DFT results

Task: estimate the GGA-PBE result for PdLi₂I₆ (I4/mmm) (pressure: 1.5 GPa).
Answer: theoretical E_gap 0.00 eV

Task: estimate the r²SCAN result for VHfO₄ (Pc) (-2% isotropic strain within the (001) plane).
Answer: net magnetization 0.17 μ_B/atom